Simulation summary

Within PBEsol, a (110)-oriented film of CsSnS3 (about 7 Å thick, with Te for the outermost S) is found to have an electron affinity (EA) of 3.4 eV.